Simulation summary

According to PBEsol0, AuCuCl2 (space group P3m1) has a calculated smallest direct gap of 1.568 eV.
At the DFT-PBEsol level, KCu2VSe4 (space group Ama2) (-2% biaxial strain in the (100) plane) shows a calculated smallest direct gap of 0.877 eV.